DFT results

## NbWAs2P2 [Cm, monoclinic], uniaxial strain ∥ [001]: -1.5%
r²SCAN results
d_max from Nb to its first coordination shell: 3.347 angstrom
mean transverse normal strain: 0.504 %

## Pb3CdSn2S6 [Cmmm], +1.5% biaxial strain in the (100) plane
r²SCAN results
d_max from Pb to its first coordination shell: 3.327 angstrom
strain along the (100) plane normal: -0.420 %

## cubic potassium metatantalate, +0.8% (001) biaxial strain
PBE results
elastic strain energy: 2.310 meV per atom
average in-plane stress (σ_xx + σ_yy)/2 (tensile > 0): 3.534 GPa

## La2ScAlO6 [Fm-3m, cubic]
MACE-MPA-0 (machine-learned potential) results
longitudinal wave velocity of the polycrystalline aggregate: 7.011 km/s
transverse wave speed c_T in a polycrystalline solid: 3.860 km/s
Debye characteristic temperature from elastic data: 557.5 K

## rhombohedral lanthanum iron oxide, at 6 GPa
PBEsol results
ΔV/V_0: -3.131 %

## CaSnCuO3 [P4mm, tetragonal]
rev-vdW-DF2 results
formation energy per atom: -1.64 eV/atom

## Mg3VO4 [Pm-3m, cubic]
PBEsol results
unit-cell parameter a: 4.222 angstrom
ρ: 4.145 g/cc
mean distance to the closest neighbouring atom: 2.111 angstrom

## B3N2P [C2/m, monoclinic]
PBE+D2 results
remark: doubtful: it includes the strain energy of another functional's geometry
formation energy per atom: -0.50 eV/atom

## Ca2TiCrO6 [P4/mmm, tetragonal], at 8 GPa
PBE results
ΔV/V_0: -4.027 %

## ZrSeTe, 2D form, +1.6% in-plane uniaxial strain perpendicular to the shortest lattice vector, other dimensions fixed
PBE results
theoretical energy gap: 0.00 eV

## ordered Si0.5Ge0.5 [R-3m, rhombohedral], -1% (11-20) biaxial strain
MACE-MPA-0 (machine-learned potential) results
average volume per atom: 21.5 Å³/atom

## Ti6GaSb [P-6m2]
r2SCAN+rVV10 results
D(E) averaged from about 0.2 eV below to about 0.2 eV above E_F: 0.940 states/eV per atom

## ordered In0.75Ga0.25P0.25Sb0.5As0.25 [Pmm2, orthorhombic], uniaxial strain ∥ [001]: -3%
r²SCAN results
elastic strain energy: 3.963 meV per atom
stress along the uniaxial loading direction (positive for tension): -1.397 GPa

## Hf4S7Se [P3m1]
rev-vdW-DF2 results
direction-averaged hole mass m_h (harmonic mean): 0.299 m_e

## CuAl3 [R-3m, rhombohedral]
revPBE results
D(E) averaged from about 0.2 eV below to about 0.2 eV above E_F: 0.415 states/eV per atom

## GeSiN2O [P21]
PBEsol results
electron effective mass: 0.50 m_e

## InGaS2, sheet
HSE03 results
theoretical minimum vertical band gap: 2.978 eV

## beta-copper monochloride, -1% (0001) biaxial strain
PBEsol results
theoretical energy gap: 0.45 eV
experiment: unstrained CuCl (F-43m): band gap 3.35 eV (298 K, direct)

## NbWAsP3 [Cm, monoclinic], -1.2% (001) biaxial strain
revPBE results
D(E) averaged from about 0.2 eV below to about 0.2 eV above E_F: 0.370 states/eV per atom

## HfRuNiSi2 [I-4m2, tetragonal]
WC results
D(E) averaged from about 0.2 eV below to about 0.2 eV above E_F: 0.451 states/eV per atom

## TiSnSe4, 2D form
r²SCAN results
D(E) averaged from about 0.2 eV below to about 0.2 eV above E_F: 0.191 states/eV per atom

## Pd7Ge2Si2 [P3m1]
PBEsol results
formation energy per atom: -0.46 eV/atom

## SrSnO3 [R-3], -3% uniaxial strain along [0001], other dimensions held
MACE-MPA-0 (machine-learned potential) results
elastic strain energy: 6.271 meV per atom
stress along the uniaxial loading direction (positive for tension): -4.512 GPa

## Ru2CoNi [R-3m]
PBEsol results
average volume per atom: 12.0 Å³/atom